compound & symmetry & method & remark & result \\
\hline
ScZrN & P3m1 & HSE06 hybrid DFT & without LO-TO splitting & highest-frequency Γ mode without LO–TO splitting 509 1/cm \\
Mo2Ru3Ag2Rh & Amm2 & DFT-LDA & - & mean density of states in a window of roughly ±0.2 eV centred on E$_{F}$ 0.725 states/eV per atom \\